{"compound": "BaSrF4", "space_group": "#129", "system": "2/2 superlattice", "method": "DFT-PBE", "formation energy from the elements [eV/atom]": -3.87}
{"compound": "Mg4S2TeSe", "space_group": "#160", "system": "1/1 superlattice", "method": "DFT-PBEsol", "formation energy from the elements [eV/atom]": -1.17}